Simulation summary

[TASK] Sr2Pb (Fm-3m): hole conductivity effective mass (directional harmonic mean) = 0.724 mₑ
[DFT (r2SCAN)] monoclinic Cs5F4I (C2/m, no. 12) (remark: doubtful): hole conductivity effective mass (directional harmonic mean) = 1.396 mₑ
[TASK] Mg2TiGeO6 (R3): hole conductivity effective mass (directional harmonic mean) = 1.621 mₑ
[WC] cubic Hf-Au-Al compound HfAuAl (F-43m, no. 216): hole conductivity effective mass (directional harmonic mean) = 1.032 mₑ